DFT results

When Sb replacing Sn in Sn$_2$GaPtBa (space group I4mm) (5% Sb-doped) is calculated with r²SCAN, the density of states within about 0.4 eV of the Fermi level is 0.350 states/eV per atom. When neutral Ga on the In site (next to 1 N) in Ga$_3$In$_3$N$_4$As$_2$ (space group Cm) (36 atoms per supercell) is calculated with HSE12s, the density of states within about 0.4 eV of the Fermi level is 0.051 states/eV per atom. When Pd$_4$La$_2$Ge$_3$Si (space group P$\bar{4}$m2) is calculated with r²SCAN+SOC, the density of states within about 0.4 eV of the Fermi level is 0.492 states/eV per atom. We ran rev-vdW-DF2 on W$_7$Nb (space group P4/mmm) and found that its density of states within about 0.4 eV of the Fermi level is 0.416 states/eV per atom.